| formula | space group | case | method | calculated bandgap [eV] |
|---|---|---|---|---|
| SbN3 | R3 | - | HSEsol | 1.19 |
| ZnHg3S2Se2 | Cmm2 | [100] axis strained uniaxially by -1% | HSE06 hybrid DFT | 0.63 |
| Zn4SeTe2S | Cm | [001] axis strained uniaxially by -0.8% | DSH | 2.15 |
| Cd4KRbCs2P4 | C2/m | (010) biaxial strain, ε = -2% | r2SCAN meta-GGA | 0.67 |